Calculated properties

Within r2SCAN molecular dynamics, the recoil ejection of GeCl from the surface of pristine Ge(100) in the p(2×2) buckled-dimer reconstruction after an uptake of 3.1 Cl atoms nm⁻² (GeCl group with 3 Ge–Ge bonds to the solid and its Ge at 2.03 Å below the outermost atom, launched as a whole with 6.1 eV along the outward normal, 1.28 nm² surface cell, T = 0 K, single trajectory) is found to have a magnetic moment summed over the atomic spheres of the GeCl at 185.32 fs of 0.23 Bohr magnetons and a magnetic moment summed over the atomic spheres of the GeCl at 238.91 fs of 0.31 Bohr magnetons.